Calculated properties

formula & case & method & remark & result \\
\hline
near-interface N dangling bond back-bonded to two Si for Si$_{3}$N$_{4}$ on polar Al$_{0.25}$Ga$_{0.75}$N faces & 5.5 Å into the amorphous Si3N4 from interface 1, the metal face, (0001), of Al0.25Ga0.75N against Si3N4, total charge 0, reaction: N• + H2 → N-H + H & RPBE & one path at one site in one model; the released atom ends up bonded, not free; the start is hardly a minimum; not checked against measurements & energy of the initial state relative to the neutral dangling bond alone and H2 in the gas 1.48 eV \\
near-interface Ge dangling bond with three Ge–Si back bonds in the SiO$_{2}$/unstrained Si$_{0.75}$Ge$_{0.25}$(001) system & 0.5 Å into the Si0.75Ge0.25 from interface 2, total charge 0, reaction: Ge• + H2 → Ge-H + H & r²SCAN & one path at one site in one model; the same calculation in HSE06 missed its lab check & energy of the initial state relative to the neutral dangling bond alone and H2 in the gas -0.01 eV; reaction energy from separated reactants to separated products 1.50 eV \\
Ge3≡Ge• dangling bond near the SiO$_{2}$/Ge(001) interface & 1.1 Å into the Ge from interface 2, total charge 0, reaction: Ge• + H2 → Ge-H + H & HISS & one path at one site in one model; not checked against measurements & energy of the initial state relative to the neutral dangling bond alone and H2 in the gas -0.03 eV; energy of the transition state relative to the neutral dangling bond alone and H2 in the gas 1.37 eV; energy of the final state relative to the neutral dangling bond alone and H2 in the gas 1.32 eV; reaction energy from separated reactants to separated products 1.32 eV \\
near-interface N dangling bond back-bonded to two Si for Si$_{3}$N$_{4}$ on polar GaN faces & 2.4 Å into the amorphous Si3N4 from interface 2, the N face, (000-1), of GaN against Si3N4, total charge 0, reaction: N• + H2 → N-H + H & RPBE & one path at one site in one model; the released atom ends up bonded, not free; not checked against measurements & energy of the initial state relative to the neutral dangling bond alone and H2 in the gas 0.81 eV; energy of the transition state relative to the neutral dangling bond alone and H2 in the gas 1.66 eV; reaction energy from separated reactants to separated products 0.72 eV \\
near-interface C dangling bond backed by three Si, SiO$_{2}$ on the polar faces of 4H-SiC, model 4 & 0.8 Å into the 4H-SiC from interface 2, the C face, (000-1), of 4H-SiC against SiO2, total charge 0, reaction: C• + H2 → C-H + H & RPBE & one path at one site in one model; the same calculation in HSE06 missed its lab check & energy of the initial state relative to the neutral dangling bond alone and H2 in the gas 0.54 eV; energy of the transition state relative to the neutral dangling bond alone and H2 in the gas 0.92 eV; energy of the final state relative to the neutral dangling bond alone and H2 in the gas 0.72 eV; reaction energy from separated reactants to separated products 0.37 eV \\
a Ga dangling bond (backed by three N) near the interface of Al2O3 on Al0.25Ga0.75N(0001) & 0.9 Å into the Al0.25Ga0.75N from interface 1, the Ga face, (0001), of Al0.25Ga0.75N against Al2O3, total charge 0, reaction: Ga• + H2 → Ga-H + H & RPBE & one path at one site in one model; not checked against measurements & energy of the initial state relative to the neutral dangling bond alone and H2 in the gas 1.29 eV; energy of the transition state relative to the neutral dangling bond alone and H2 in the gas 1.98 eV; energy of the final state relative to the neutral dangling bond alone and H2 in the gas 1.95 eV; reaction energy from separated reactants to separated products 1.65 eV \\
unsaturated bond on a C atom bonded to three Si atoms, close to the interface of Al$_{2}$O$_{3}$ on 4H-SiC(0001) & 1.0 Å into the 4H-SiC from interface 2, the C face, (000-1), of 4H-SiC against Al2O3, total charge 0, reaction: among the atoms of C• + H2, a step that breaks C-H and Al-H and forms C-H, Al-H and Al-H & r2SCAN+rVV10 & one path at one site in one model; an end point may not be fully relaxed; the path dips below its start; the same calculation in HSE06 missed its lab check & energy of the initial state relative to the neutral dangling bond alone and H2 in the gas 1.30 eV \\
silicon dangling bond back-bonded to one silicon and two germanium atoms near the interface of HfO$_{2}$/SiO$_{2}$ on Si$_{0.75}$Ge$_{0.25}$(001) biaxially strained to match silicon & 0.6 Å into the Si0.75Ge0.25 from interface 4, the lower (001) face of Si0.75Ge0.25 against SiO2, total charge 0, reaction: Si• + H2 → Si-H + H & HSE06 & one path at one site in one model; the released atom ends up bonded, not free; an end point may not be fully relaxed; this method missed its lab check & energy of the initial state relative to the neutral dangling bond alone and H2 in the gas 0.33 eV; reaction energy from separated reactants to separated products 1.21 eV \\
an N dangling bond (backed by three Ga) near the interface of SiO2 on the polar faces of GaN & 1.0 Å into the GaN from interface 2, the N face, (000-1), of GaN against SiO2, total charge 0, reaction: N• + H2 → N-H + H & r2SCAN+rVV10 & one path at one site in one model; the reactants have a lower arrangement; not checked against measurements & energy of the initial state relative to the neutral dangling bond alone and H2 in the gas 0.61 eV \\
an N dangling bond (backed by three Ga) near the interface of Al2SiO5 on GaN(0001) & 1.0 Å into the GaN from interface 2, the N face, (000-1), of GaN against Al2SiO5, total charge 0, reaction: N• + H2 → N-H + H & r2SCAN+rVV10 & one path at one site in one model; not checked against measurements & energy of the initial state relative to the neutral dangling bond alone and H2 in the gas 0.02 eV; energy of the transition state relative to the neutral dangling bond alone and H2 in the gas 0.23 eV; energy of the final state relative to the neutral dangling bond alone and H2 in the gas -0.35 eV; reaction energy from separated reactants to separated products -0.18 eV \\
Si_2O≡Si• center near the interface in model 2 of HfO$_{2}$/SiO$_{2}$ on Si(001) & 0.5 Å into the Si from interface 4, the lower (001) face of Si against SiO2, total charge 0, reaction: Si• + H2 → Si-H + H & LC-ωPBE & one path at one site in one model; the released atom ends up bonded, not free; the same calculation in HSE06 missed its lab check & energy of the initial state relative to the neutral dangling bond alone and H2 in the gas 0.02 eV; energy of the transition state relative to the neutral dangling bond alone and H2 in the gas 1.19 eV; energy of the final state relative to the neutral dangling bond alone and H2 in the gas -0.29 eV; reaction energy from separated reactants to separated products 0.78 eV \\
a Si dangling bond (backed by three O) near the interface of SiO2 on Si(001) (model 4) & 3.8 Å into the amorphous SiO2 from interface 1, total charge 0, reaction: Si• + H2 → Si-H + H & r2SCAN+rVV10 & one path at one site in one model; the same calculation in HSE06 missed its lab check & energy of the initial state relative to the neutral dangling bond alone and H2 in the gas 0.01 eV; energy of the transition state relative to the neutral dangling bond alone and H2 in the gas 0.42 eV; energy of the final state relative to the neutral dangling bond alone and H2 in the gas 0.29 eV; reaction energy from separated reactants to separated products 0.37 eV \\
SiO2 on Si0.5Ge0.5(001) strained to Si & Si dangling bond (backed by two Si and one Ge, a centre of the Pb family) near the interface, 0.9 Å into the Si0.5Ge0.5 from interface 1, total charge 0, reaction: Si• + H2 → Si-H + H & HISS & one path at one site in one model; the released atom ends up bonded, not free; the reactants have a lower arrangement; the same calculation in HSE06 missed its lab check & energy of the initial state relative to the neutral dangling bond alone and H2 in the gas 0.09 eV \\
germanium dangling bond with two Si back-bonds and one Ge back-bond near the SiO$_{2}$/Si$_{0.25}$Ge$_{0.75}$(001) interface, Si$_{0.25}$Ge$_{0.75}$ relaxed & 0.9 Å into the Si0.25Ge0.75 from interface 1, total charge 0, reaction: Ge• + H2 → Ge-H + H & r²SCAN & one path at one site in one model; the released atom ends up bonded, not free; the same calculation in HSE06 missed its lab check & energy of the initial state relative to the neutral dangling bond alone and H2 in the gas -0.01 eV; energy of the transition state relative to the neutral dangling bond alone and H2 in the gas 0.65 eV; reaction energy from separated reactants to separated products 1.38 eV \\
Si dangling bond back-bonded to two N and one O near the Si$_{4}$O$_{5}$N$_{2}$/Si(001) interface & 1.9 Å into the amorphous Si4O5N2 from interface 1, total charge 0, reaction: Si• + H2 → Si-H + H & RPBE & one path at one site in one model; not checked against measurements & energy of the initial state relative to the neutral dangling bond alone and H2 in the gas 0.09 eV; energy of the transition state relative to the neutral dangling bond alone and H2 in the gas 0.86 eV; energy of the final state relative to the neutral dangling bond alone and H2 in the gas 0.80 eV; reaction energy from separated reactants to separated products 0.71 eV \\
As_2O≡Ga• centre near the interface of Al$_{2}$O$_{3}$ on cation-terminated In$_{0.5}$Ga$_{0.5}$As(001) & 0.5 Å into the In0.5Ga0.5As from interface 1, the upper cation-terminated (001) face of In0.5Ga0.5As against Al2O3, total charge 0, reaction: Ga• + H2 → Ga-H + H & HISS & one path at one site in one model; the released atom ends up bonded, not free; not checked against measurements & energy of the initial state relative to the neutral dangling bond alone and H2 in the gas 0.02 eV; energy of the transition state relative to the neutral dangling bond alone and H2 in the gas 0.96 eV; reaction energy from separated reactants to separated products 1.35 eV \\